Calculated properties

Calculations on Ba3B2Ti3O12 [P-62m, No. 189] (+1.6% biaxial strain parallel to (0001)) with r2SCAN meta-GGA yield a lowest q = 0 optical phonon frequency ν_opt (minus sign if imaginary) of -50.60 cm-1, a mean clamped-ion dielectric constant of 4.540, a direction-averaged n(0) of 2.131 and a n_e − n_o of 0.170.
Calculations on Mg2LaZn2 [I4/mmm, No. 139] (-3% biaxial strain parallel to (110)) with vdW-DF2 (remark: doubtful: the differences between the cells may be largely numerical noise or rounding) yield a lowest q = 0 optical phonon frequency ν_opt (minus sign if imaginary) of 96.22 cm-1.
Calculations on delta′-Ti2N (-1% biaxial strain parallel to (001)) with GFN1-xTB (tight binding) yield a lowest q = 0 optical phonon frequency ν_opt (minus sign if imaginary) of 196.0 cm-1.
Calculations on low cristobalite (SiO2) with DFT (PBEsol) yield a lowest q = 0 optical phonon frequency ν_opt (minus sign if imaginary) of 45.36 cm-1.
With PET-MAD-S 1.6 (machine-learned potential), we obtain for Rb2LiAlF6 [P-3m1, No. 164] a lowest q = 0 optical phonon frequency ν_opt (minus sign if imaginary) of 50.27 cm-1.
With MACE-MPA-0 (machine-learned potential), we obtain for TiNb2GaC3 [R3m, No. 160] a lowest q = 0 optical phonon frequency ν_opt (minus sign if imaginary) of 32.89 cm-1.
Calculations on alpha-KrF2 [I4/mmm, No. 139] (P = 6 GPa) with SevenNet-0+D3(BJ) (machine-learned potential) yield a lowest q = 0 optical phonon frequency ν_opt (minus sign if imaginary) of 77.58 cm-1.
Calculations on ordered In0.4Al0.6P [I-4m2, No. 119] (P = 3 GPa) with PET-OMat-S (machine-learned potential) yield a lowest q = 0 optical phonon frequency ν_opt (minus sign if imaginary) of 56.23 cm-1.
With HSE06 hybrid DFT, we obtain for TiCu3 [I4/mmm, No. 139] (cell parameters taken from TiAl3) a lowest q = 0 optical phonon frequency ν_opt (minus sign if imaginary) of 72.73 cm-1.
With r2SCAN meta-GGA, we obtain for ordered Sc0.75In0.25N [I4/mmm, No. 139] (P = 4.5 GPa) a lowest q = 0 optical phonon frequency ν_opt (minus sign if imaginary) of 179.1 cm-1, an average lattice thermal conductivity at 300 K of 22.07 W/(m·K), a lattice thermal conductivity perpendicular to the c axis at 300 K of 23.22 W/(m·K), a lattice thermal conductivity parallel to c (300 K) of 19.77 W/(m·K) and a mean phonon thermal conductivity κ_ph at 300 K, excluding phonon-isotope scattering of 22.10 W/(m·K).
With GAM, we obtain for MoIr5 [Cmmm] a lowest q = 0 optical phonon frequency ν_opt (minus sign if imaginary) of 130.3 cm-1.
With r2SCAN meta-GGA, we obtain for ordered Zn0.75Cd0.25Sn2 [Pm-3m, No. 221] (remark: doubtful: differences from other cells or methods may come from unequal k-meshes, smearings or other settings) a lowest q = 0 optical phonon frequency ν_opt (minus sign if imaginary) of 42.16 cm-1.